Calculated properties

Q: What does r2SCAN+rVV10 on r2SCAN geometries give for an Ir atom inserted into amorphous Ta3N5 (Fermi level at mid-gap) (remark: not checked against measurements; a learned potential made the glass)?
A: The most stable charge state is 3 e.

Task: estimate the HSE06 on r2SCAN geometries result for Zn on Al's site at the Sb core of the 30° Shockley partial in AlSb (F-43m) (Burgers vector 1/6⟨112⟩, line along ⟨110⟩, glide plane (111), core structure: glide set, with its core atoms paired along the line, one defect per 17.5 Å of line) (remark: not checked against measurements).
Answer: most stable charge state (at the core, Fermi level at mid-gap) -1 e and most stable charge state (in the bulk, Fermi level at mid-gap) -1 e

Task: estimate the HSE06 on r2SCAN geometries result for P on As's site at the As core of the 30° Shockley partial in gallium arsenide (GaAs) (F-43m) (Burgers vector 1/6⟨112⟩, line along ⟨110⟩, glide plane (111), core structure: glide set, with its core atoms paired along the line, one defect per 16.0 Å of line) (remark: not checked against measurements).
Answer: most stable charge state (at the core, Fermi level at mid-gap) 0.00 e and most stable charge state (in the bulk, Fermi level at mid-gap) 0.00 e

Task: estimate the HSE06 on r2SCAN geometries result for Zn on Ga's site at the threading screw (c-type) dislocation in gallium nitride (GaN) (P63mc) (Burgers vector [0001], line along [0001], lowest core structure found, one defect per 10.4 Å of line) (remark: not checked against measurements).
Answer: most stable charge state (at the core, Fermi level at mid-gap) 1 e, most stable charge state (in the bulk, Fermi level at mid-gap) -1 e, transition level above the bulk valence band (+1/-1, at the core) 1.84 eV and transition level above the bulk valence band (0/-1, in the bulk) 0.27 eV

Q: What does r2SCAN+rVV10 on r2SCAN geometries give for an Mo atom inserted into amorphous As2Se3 (Fermi level at mid-gap) (remark: the same calculation in r2SCAN missed its lab check; a learned potential made the glass; no lower charge was tried; the guest binds to a flaw of the glass in some cells)?
A: The most stable charge state is 0.00 e.

Q: What does HSE06 on r2SCAN geometries give for P on Sb's site at the Ga core of the 90° Shockley partial in gallium antimonide (GaSb) (F-43m) (Burgers vector 1/6⟨112⟩, line along ⟨110⟩, glide plane (111), core structure: glide set, with the double-period reconstruction, one defect per 17.3 Å of line) (remark: not checked against measurements; an electronic state is unsure)?
A: The most stable charge state (at the core, Fermi level at mid-gap) is 0.00 e and the most stable charge state (in the bulk, Fermi level at mid-gap) is 0.00 e.

Q: What does HSE06 on r2SCAN geometries give for interstitial Na at the perfect basal screw dislocation in zinc oxide (ZnO) (P63mc) (Burgers vector 1/3⟨11-20⟩, line along ⟨11-20⟩, core structure: shuffle set, in the middle of a six-membered ring, one defect per 12.9 Å of line) (remark: not checked against measurements)?
A: The most stable charge state (at the core, Fermi level at mid-gap) is 1 e and the most stable charge state (in the bulk, Fermi level at mid-gap) is 1 e.

Task: estimate the PBEsol on r2SCAN geometries result for an Ni atom inserted into amorphous Hf2Si2O5N2 (Fermi level at mid-gap) (remark: not checked against measurements; a learned potential made the glass).
Answer: most stable charge state 0.00 e

Q: What does PBEsol on r2SCAN geometries give for an extra Bi atom in hydrogenated amorphous silicon nitride (SiN:H) with 20% H (Fermi level at mid-gap) (remark: not checked against measurements; the glass is a bond-switching model; no lower charge was tried; the guest binds to a flaw of the glass in some cells; this method may prefer other sites)?
A: The most stable charge state is -1 e.

Task: estimate the HSE06 on r2SCAN geometries result for an Zr atom inserted into amorphous InGaZnO4 (Fermi level at mid-gap) (remark: not checked against measurements; a learned potential made the glass; the cell was lower at charge +3, which isn't counted).
Answer: most stable charge state 4 e

Q: What does HSE06 on r2SCAN geometries give for Ge on As's site at the As core of the 30° Shockley partial in BAs (F-43m) (Burgers vector 1/6⟨112⟩, line along ⟨110⟩, glide plane (111), core structure: glide set, with its core atoms paired along the line, one defect per 13.5 Å of line) (remark: not checked against measurements)?
A: The most stable charge state (at the core, Fermi level at mid-gap) is -1 e and the most stable charge state (in the bulk, Fermi level at mid-gap) is -1 e.

Q: What does HSE06 on r2SCAN geometries give for Pb on Si's site at the perfect 60° dislocation in Si (Fd-3m) (Burgers vector 1/2⟨110⟩, line along ⟨110⟩, glide plane (111), core structure: glide set, with a 5/7 ring and its core atoms paired along the line, one defect per 15.4 Å of line) (remark: not checked against measurements)?
A: The most stable charge state (at the core, Fermi level at mid-gap) is 0.00 e and the most stable charge state (in the bulk, Fermi level at mid-gap) is 0.00 e.

Q: What does HSE06 on r2SCAN geometries give for an extra Sb atom in phosphosilicate glass with one P to eight Si (Fermi level at mid-gap) (remark: not checked against measurements; the glass is a bond-switching model)?
A: The most stable charge state is 1 e.